Simulation summary

amorphous InGaZnO4 (cooled at 270 K/ps), Zn atom (bonded to 4 O; 2.99 Å from the defect) at an O vacancy holding one H (charge -1; as H on metal; the missing O was bonded to 2 In and 1 Ga; nearest metals Zn at 1.7 Å, In at 2.0 Å, In at 2.5 Å, Zn at 3.0 Å and Ga at 3.5 Å) by DFT (r2SCAN) (remark: not checked against measurements; a learned potential made the glass; it may ionize in a larger cell; metals trap two of the electrons, and in HSE06 such forms are almost never as stable as charge +1; without the cell's charged background, about 0.2 eV higher per unit of positive charge; with the core hole its sign may differ) -> initial-state Zn 1s binding-energy shift (relative to its element's mean in the defect-free film) 0.04 eV, initial-state Zn 1s binding-energy shift (relative to the same atom without the defect) 0.31 eV